With r²SCAN, we obtain for ordered GaP0.5As0.25Sb0.25 in Pm a lattice parameter along the a axis of 6.955 Å, a lattice parameter b of 4.017 Å and a cell parameter along the c axis of 6.965 Å.

Calculations on the PdCo5Fe(11-20) surface in R3m (film 5.1 angstroms in thickness) with PBEsol yield a theoretical E_gap of 0.00 eV.

With LDA (VWN), we obtain for AcLa in P4/mmm an electronic density of states near the Fermi level (within about 0.4 eV) of 1.735 states/eV per atom.

Calculations on Ta2SrBa3O9 in P-3m1 with M06-SX yield a theoretical widest gap in the density of states around E_F of 5.571 eV and a theoretical E_LUMO − E_HOMO of 5.571 eV.

Calculations on O_i[0] in Al2InBP4 in R3m (32-atom host supercell, chemical potentials taken from the elemental phases) with BLYP (remark: doubtful: it includes the strain energy of another functional's geometry) yield a formation energy of -3.42 eV.

With PBEsol+D3(BJ)-ATM, we obtain for V_Sn[0] in SnRhU in P-62m (cell size N_atoms = 27) an electronic density of states near the Fermi level (within about 0.4 eV) of 2.001 states/eV per atom, a spin polarization near the Fermi level of 70.63 %, a net spin magnetization integrated over the cell of 18.32 μB and a maximum local spin moment of 1.832 μB.

With PBEsol+DMFT, we obtain for Br_F in FeKFCl2 in P4/mmm (1-in-6 replacement) a largest local d moment surviving at long times in the paramagnet of 3.880 μB and a maximum short-time (τ = 0) d-shell moment of 3.896 μB.

With MS-PBEl, we obtain for the NiMg2Si(11-20) surface in P63/mmc (film 6.1 angstroms in thickness) a work function Φ of 3.93 eV.

Calculations on ordered Mo0.5W0.5Co2Ni in Cmmm with EAM (force field) (remark: doubtful: it relaxed to a cell whose proportions differ from the given one's by over 8%) yield an ω_max(Γ) of the simulation cell of 298.4 1/cm and a ΔE_mix vs. I4/mmm WCo2Ni and I4/mmm MoCo2Ni of -0.236 meV atom⁻¹.

With HSE06, we obtain for the W3Nb5(110) surface in P4/mmm (film 4.5 angstroms in thickness) an electronic density of states near the Fermi level (within about 0.2 eV) of 1.209 states/eV per atom.

Calculations on O substituting for S in Ti7As2S2 in Imm2 (1 in 6) with MACE-MPA-0 (machine-learned potential) yield a substitution energy of -0.54 eV.

With HSE12s, we obtain for the NiPt2Fe3(100) surface in C2/m (film 12.8 angstroms in thickness) a theoretical E_gap of 0.00 eV.

Calculations on the Ni3PdCo3(100) surface in I4mm (film 5.0 angstroms in thickness) with r²SCAN yield a ⟨d_NN⟩ of 2.382 Å, a slab thickness between the outermost nuclei of 4.385 Å and a smallest interatomic separation of 2.293 Å.

Calculations on CaSr2O3 in P-3m1 with SevenNet-l3i5+D3(BJ) (machine-learned potential) yield a ΔH_f of -2.92 eV per atom.

Calculations on PdCs2TeO6 in P-3m1 with HSE06 yield a lattice parameter along the a axis of 6.518 Å, a cell parameter along the c axis of 5.316 Å, a ρ_calc of 5.058 g cm⁻³, a ⟨d_NN⟩ of 2.216 Å and a smallest interatomic separation of 1.936 Å.

Calculations on TaHfSi in Fmmm with PBEsol yield an average volume per atom of 17.4 Å3/atom.

Calculations on the (110) surface of MgHgTe2 in I-42d (6.8 Å film) with r²SCAN+D3(BJ) yield a theoretical E_gap of 1.88 eV.

With r²SCAN, we obtain for the BiLa2S(10-10) surface in R-3m (film 7.6 angstroms in thickness) a work function Φ of 2.85 eV.

With PET-OMAD-S (machine-learned potential), we obtain for AlRhHf in Pnma a bulk modulus of 150 GPa.

With mTASK, we obtain for a thin (100)-oriented layer of TiSrN2 (ca. 10 Å thick, outermost titanium exchanged for zirconium) a VBM depth below vacuum of 2.14 eV.

Calculations on HfTi3Pd4In2Sb2 in C2 with HSE12 yield a hole eff. mass (directional harmonic avg.) of 0.698 mₑ.

Calculations on the PtLi2F6(100) surface in P42/mnm (film 9.3 angstroms in thickness) with optB86b-vdW yield an E_vac − E_CBM of 8.08 eV.

With PBEsol, we obtain for V_Mg[0] (site 4 of 4) in In3Mg5Sr2 in P-4m2 (cell size N_atoms = 30) an electronic density of states near the Fermi level (within about 0.4 eV) of 0.501 states/eV per atom.

Calculations on V_Ni[0] (9-fold site) in ZnNiCe in P-62m (27-atom host supercell, chemical potentials taken from the elemental phases) with r²SCAN yield a formation energy of 1.07 eV.

With PBEsol, we obtain for the SnAuBa(100) surface in Imm2 (film 4.9 angstroms in thickness) a VBM depth below vacuum of 2.88 eV.

With SevenNet-0 (machine-learned potential), we obtain for Cd2ZnCo6Si3 in Cmmm a bulk modulus of 193 GPa.

Calculations on AuAgLa3 in Cmcm with r²SCAN+D3(BJ)-ATM yield a theoretical E_gap of 0.00 eV.

Calculations on v_F[0] in VMnInF6 in P312 (cell size N_atoms = 27) with r²SCAN yield a net spin magnetization integrated over the cell of 22 μB and a maximum local spin moment of 4.407 μB.

With WC, we obtain for ZnCu2O3 in Pmmn (remark: doubtful: it includes the strain energy of another functional's geometry) a ΔH_f of -0.84 eV per atom.

With MEAM (force field), we obtain for Pt4Co in I4/m a G_Hill of 73.05 GPa, a polycrystalline Young's modulus (Hill) of 200.6 GPa, a C11 of 345.5 GPa, a C12 of 210.6 GPa, a C13 of 233.5 GPa and a C33 of 326.1 GPa.

Calculations on HfMgN2 in P3m1 with AK13 (remark: doubtful) yield a hole eff. mass (directional harmonic avg.) of 0.609 mₑ.

Calculations on RhAsS in P213 with HSE06 yield a theoretical minimum vertical band gap of 2.300 eV.